Simulation summary

Within GGA-PBE, HfZrN2 in P-6m2 (+1.6% biaxial strain in the (0001) plane) is found to have an average DOS within approximately ±0.2 eV of the Fermi level of 0.242 states/eV per atom.
Sc6MgCdC2 in Fm-3m was studied in optB88-vdW, where its average DOS within approximately ±0.2 eV of the Fermi level equals 1.354 states/eV per atom.
Within GGA-PBEsol, NbRuCo2 in P4/mmm is found to have an average DOS within approximately ±0.2 eV of the Fermi level of 1.024 states/eV per atom, a mean Fermi speed of 3.300 10⁵ m/s, an isotropically averaged Drude plasma energy of 5.418 eV, an ω_p (basal plane) of 5.183 eV, an ω_p ∥ c of 5.858 eV and an orientationally averaged ρλ figure of merit of 6.378 10⁻¹⁶ Ω m².
Within GGA-PBE, chromium antimonide (CrSb) in P6_3/mmc (at 10 GPa) is found to have an average DOS within approximately ±0.2 eV of the Fermi level of 0.582 states/eV per atom, a mean Fermi speed of 4.351 10⁵ m/s, a near-E_F spin polarization of 19.98 % and a largest local magnetic moment (spin contribution) of 2.589 μ_B. As measured, CrSb (P63/mmc) at ambient pressure has an ordered moment of 2.7 μB (for Cr, 298 K, neutron diffraction).
bct Sn in I4/mmm (-1.2% biaxial strain in the (110) plane) was studied in r2SCAN meta-GGA, where its average DOS within approximately ±0.2 eV of the Fermi level equals 0.499 states/eV per atom, its mean Fermi speed equals 16.15 10⁵ m/s and its mean in-plane stress (negative in compression) equals -0.768 GPa.
PbSnO2Se in I4mm (at 9 GPa) was studied in GGA-PBE, where its average DOS within approximately ±0.2 eV of the Fermi level equals 0.295 states/eV per atom.
Within vdW-DF-C09, ZnNiBi2 in P-3m1 is found to have an average DOS within approximately ±0.2 eV of the Fermi level of 0.420 states/eV per atom, a mean Fermi speed of 6.484 10⁵ m/s, an arithmetic mean of the Voigt and Reuss shear moduli of 33.79 GPa, a Young's modulus (Voigt–Reuss–Hill average) of 88.80 GPa, a single-crystal elastic constant C11 of 124.4 GPa and a single-crystal elastic constant C12 of 64.00 GPa.
Within DFT-LDA, Ti2Ag in I4/mmm is found to have an average DOS within approximately ±0.2 eV of the Fermi level of 0.668 states/eV per atom and a mean Fermi speed of 3.451 10⁵ m/s.
CoAgAl2 in P4/mmm was studied in DFT-LDA, where its average DOS within approximately ±0.2 eV of the Fermi level equals 0.568 states/eV per atom, its mean Fermi speed equals 4.237 10⁵ m/s and its largest local magnetic moment (spin contribution) equals 0.001 μ_B.
Within GGA-PBEsol, TaW2 in Fmmm (-2.4% uniaxial strain along [001]) is found to have an average DOS within approximately ±0.2 eV of the Fermi level of 0.441 states/eV per atom, a mean Fermi speed of 7.835 10⁵ m/s, a strain energy per atom of 9.022 meV atom⁻¹ and a uniaxial stress (+ tensile, − compressive) of -7.642 GPa.
Within PBE+D3, Ag2CuSb in Pmn2_1 is found to have an average DOS within approximately ±0.2 eV of the Fermi level of 0.246 states/eV per atom.
rock-salt YBi in Fm-3m was studied in r2SCAN meta-GGA, where its average DOS within approximately ±0.2 eV of the Fermi level equals 0.112 states/eV per atom, its arithmetic mean of the Voigt and Reuss shear moduli equals 36.13 GPa, its Young's modulus (Voigt–Reuss–Hill average) equals 89.94 GPa, its single-crystal elastic constant C11 equals 138.6 GPa, its single-crystal elastic constant C12 equals 18.76 GPa and its single-crystal elastic constant C44 equals 25.43 GPa.